We ran HSE06 ΔSCF on r²SCAN geometries on an O atom (neighbours Ga at 1.92 Å (which has 4 O), In at 2.15 Å (5 O), Ga at 2.18 Å (5 O), In at 2.19 Å (5 O); 2.5 Å from the defect) at an O vacancy (charge +2; the missing O was bonded to 1 In and 2 Ga; nearest metals In at 2.2 Å, Ga at 2.7 Å, Ga at 2.8 Å, In at 3.3 Å and Ga at 3.5 Å) in amorphous 1:4:1 indium-gallium-zinc oxide (remark: not checked against measurements; a learned potential made the glass; without the cell's charged background, about 0.2 eV higher per unit of positive charge) and found that its O 1s binding energy relative to the average for oxygen in the defect-free film is 0.12 eV.
We ran r2SCAN on the Al interstitial in monoclinic hafnium dioxide (space group P21/c, #14) (in the lowest form on its migration path) (remark: not checked against measurements) and found that its relaxation volume in charge state +3 with the Fermi level at the valence band maximum is 6.6 Å³ and its relaxation volume in charge state +3 with the Fermi level at the conduction band minimum is 9.3 Å³.
We ran DD-RSH-CAM on the Si interstitial in zinc-blende aluminium phosphide (space group F-43m, #216) (remark: the guest may have taken a host atom's site) and found that its minimum Si–P interatomic distance in charge state +4 is 2.26 Å.
We ran harmonic transition-state theory on rev-vdW-DF2 on SiF4* dissociation to SiF3* + F* on Si/Mo(110) with 14.3 Si atoms/nm² (1.12 nm² cell) (remark: this method missed its lab check on clean surfaces' barriers) and found that its log10 kf(200 °C) in s⁻¹ is 2.3, its log10 kf(300 °C) in s⁻¹ is 3.9, its log10 kf(400 °C) in s⁻¹ is 5.1, its log10 kb (s⁻¹ per site, unit coverages) at 300 °C is 3.0 and its log10 of the reaction probability per gas-surface collision at 300 °C is -9.3.
When the isolated neutral Te–Os diatomic system (lowest electronic state found, relative to the separate atoms) is calculated with scalar-relativistic r²SCAN (remark: not checked against measurements), the pair potential V(r) at r = 0.4 Å is 8516.8 eV, the pair potential V(r) at r = 0.45 Å is 5911.3 eV, the pair potential V(r) at r = 0.5 Å is 4242.8 eV, the pair potential V(r) at r = 0.6 Å is 2344.4 eV, the pair potential V(r) at r = 0.7 Å is 1347.9 eV and the pair potential V(r) at r = 0.8 Å is 797.7 eV.
When LuAl2 (space group Fd-3m, #227) (0.2 at.% excess Lu) is calculated with PBEsol + transition-state theory with r²SCAN vibrations (remark: the same calculation in r2SCAN missed its lab check on diffusion in compounds; a lower path may exist), the diffusion activation energy Q of Lu for net transport, not tracer diffusion, at 300 °C is 1.86 eV, the lg D of Lu at 100 °C, mass-transport diffusivity rather than tracer diffusivity, D in cm² s⁻¹ is -29.5, the lg D of Lu at 300 °C, mass-transport diffusivity rather than tracer diffusivity, D in cm² s⁻¹ is -20.7 and the lg D of Lu at 400 °C, mass-transport diffusivity rather than tracer diffusivity, D in cm² s⁻¹ is -18.3.
We ran LDA on BaTiO3 (perovskite) ((110) film clamped to the lattice of SrRuO3, space group Amm2, pseudocubic axes a ≤ b) (remark: not checked against measurements) and found that its average polar displacement of Ti along a is 0.081 Å, its mean Ti polar displacement along the b axis is 0.081 Å and its average polar displacement of Ti along c is 0.000 Å.
We ran r²SCAN+rVV10 on a surface Si atom (bonded to 3 O, and to N of the adsorbate; 1.3 Å below the adsorbate-free surface's top heavy atom; one of 3 alike) beside reacted Hf(NEtMe)4 (split into C6H16HfN2 (on O and Si) and 2 × C3H8N (on Si)) on dried a-SiO2 with strained, exposed Si atoms and 1.4 free OH groups per nm² (coverage 0.69 per nm²) (remark: one small patch, and a learned potential made the glass; the surface is metastable, as it has a lower form; other products may be lower) and found that its shortest Si–O bond length is 1.61 Å, its longest Si–O bond is 1.65 Å and its Si–N bond length to the adsorbate is 1.70 Å.